r2SCAN+rVV10 run on ferroelectric Pca2_1 Hf₀.₅Zr₀.₅O₂(001) film sandwiched between Mo(110) electrodes under short-circuit conditions, 4 cation planes thick, ordered alloy, bcc Mo strained to fit the film, abrupt single-domain model, polarization counted from cubic fluorite, at the interface that the polarization points toward (remark: not checked against measurements; the film reconstructed here) finished: 2D density of Zr(film)···Mo(electrode) close contacts = 13.9 per nm², minimum Zr(film)–Mo(electrode) interatomic distance d_min = 2.80 angstrom, ⟨d⟩ of Zr(film)–Mo(electrode) contacts = 3.18 angstrom